compound; space group; theory; direction-averaged ρλ [10⁻¹⁶ Ω m²]; ρλ figure of merit for basal-plane transport [10⁻¹⁶ Ω m²]; c-axis resistivity–mean free path product [10⁻¹⁶ Ω m²]; Poisson's ratio from the Hill-averaged bulk and shear moduli; longitudinal wave speed cL in a polycrystal [km/s]; transverse elastic wave velocity in the polycrystal [km/s]
BaSrCu2; P4/mmm; DFT-PBEsol; 12.97; 12.33; 14.46; 0.275; 3.108; 1.731
tetragonal AuPtPdTi; #119; DFT-PBEsol; 15.29; 18.75; 11.16; 0.322; 4.740; 2.429